the cadmium iron selenide Cd3FeSe4 [Pmm2] was studied in r2SCANh, where its r²SCANh bandgap Eg equals 1.38 eV and its offset of the lowest direct bandgap above the fundamental bandgap with the r2SCANh hybrid functional equals 0.26 eV.